Calculated properties

r2SCAN+rVV10 run on rhombohedral AlNi₃O₈Rb in R3̄m finished: bulk modulus B = 67 GPa
DFT (r2SCAN) run on rhombohedral ordered Li₄Sn₀.₅Si₀.₅ in R3m finished: bulk modulus B = 27 GPa
DFT (r2SCAN) run on SrGdRu4P4 in P4/mmm finished: bulk modulus B = 111 GPa
DFT (r2SCAN) run on orthorhombic Ca₃Ir₂Si₄Zn₂ in Immm finished: bulk modulus B = 100 GPa